formula, symmetry, system, method, remark, result
α-gallium(III) oxide, R-3c, "P_Ga, q = +2, n_def = 1 × 10²⁰ cm⁻³, no scattering by free carriers", HSE06 (partly with r²SCAN force constants) + T-matrix and Boltzmann transport, the same calculation in r2SCAN missed its lab check on dopants that give free carriers, mean phonon-defect scattering rate from the mass change alone (1.5 THz) 0.074 ns⁻¹; mean phonon-defect scattering rate from the mass change alone (2 THz) 0.24 ns⁻¹; mean phonon-defect scattering rate from the mass change alone (3 THz) 1.4 ns⁻¹; mean phonon-defect scattering rate from the mass change alone (4 THz) 7.1 ns⁻¹; mean phonon-defect scattering rate from the mass change alone (6 THz) 29 ns⁻¹; mean phonon-defect scattering rate from the mass change alone (8 THz) 38 ns⁻¹
beta-silicon carbide, -, "Se_C, q = +2, n_def = 1 × 10²⁰ cm⁻³, no scattering by free carriers", r²SCAN + T-matrix and Boltzmann transport, this method missed its lab check on dopants that give free carriers, mean phonon-defect scattering rate from the mass change alone (2 THz) 0.44 ns⁻¹; mean phonon-defect scattering rate from the mass change alone (3 THz) 3.0 ns⁻¹; mean phonon-defect scattering rate from the mass change alone (4 THz) 15 ns⁻¹; mean phonon-defect scattering rate from the mass change alone (6 THz) 250 ns⁻¹; mean phonon-defect scattering rate from the mass change alone (8 THz) 110 ns⁻¹; mean phonon-defect scattering rate from the mass change alone (12 THz) 62 ns⁻¹